Simulation summary

Crystal; Symmetry; Case; Method; Result
MgCu3B (magnesium copper boride); Pm-3m, #221; -; HSE; electronic DOS in a window of about ±0.2 eV centered on the Fermi energy 0.219 states/eV per atom
CHf3N3Ta; Pmmm, #47; -; MS0; electronic DOS in a window of about ±0.2 eV centered on the Fermi energy 0.292 states/eV per atom
Ge5Si2C; P3m1; -; WC; electronic DOS in a window of about ±0.2 eV centered on the Fermi energy 0.086 states/eV per atom
YAuP2; I-4m2; on the lattice of YNiP2; r2SCAN+rVV10; "electronic DOS in a window of about ±0.2 eV centered on the Fermi energy 0.184 states/eV per atom; ⟨vF⟩ 6.566 10⁵ m/s"